Calculated properties

When a Ga dangling bond with three N back-bonds plus an added F atom near the interface between Si$_3$N$_4$ and the polar faces of GaN (at a depth of 0.6 Å in GaN, measured from interface 1 between its Ga face (0001) and Si$_3$N$_4$) is calculated with HISS (remark: one site in one model; a metastable level in HSE06; the glass itself may hold the carrier; a lower structure may be missing; the passivant also bonds to other atoms; the carrier is trapped on other atoms nearby; the same calculation in HSE06 missed its lab check), the ε(+1/0) − E$_{VBM}$, GaN is 0.93 eV.
We ran TASK on V_Ga near the interface of SiO$_2$ with the (1-100) face of GaN (6.2 Å into the GaN from interface 2, site bonded to 4 N) (remark: one site in one model; the defect moves or rebonds away from this site; the same calculation in HSE06 missed its lab check) and found that its ε(+3/+2) − E$_{VBM}$, GaN is 0.16 eV.
We ran HSE06 on an O vacancy with added 2 H near the interface of Al2O3 on GaN(0001) (2.7 Å into the amorphous Al2O3 from interface 1, the Ga face, (0001), of GaN against Al2O3) (remark: one site in one model; the passivant doesn't stay bonded at the defect; includes a wider rearrangement of the stack; this method missed its lab check) and found that its ε(+4/+2) − E$_{VBM}$, GaN is 1.32 eV.
When H_i near the Al$_2$SiO$_5$/GaN(0001) interface (3.9 Å from interface 1 on the GaN side, Ga-polar GaN(0001)/Al$_2$SiO$_5$, bound to 1 N in the +1 charge state and 3 Ga in the -1 state) is calculated with HISS (remark: one site in one model; a metastable level in HSE06; the H stays a proton, with its electrons on the stack's own atoms; the same calculation in HSE06 missed its lab check), the ε(+1/0) − E$_{VBM}$, GaN is 4.00 eV.
We ran HISS on oxygen vacancy near the HfO$_2$/GaN(0001) interface (0.8 Å from the Ga-face GaN (0001) interface (interface 1) into the amorphous HfO$_2$) (remark: one site in one model; a metastable level in HSE06; includes a wider rearrangement of the stack; a lower structure may be missing; the same calculation in HSE06 missed its lab check) and found that its ε(+2/+1) − E$_{VBM}$, GaN is 2.42 eV.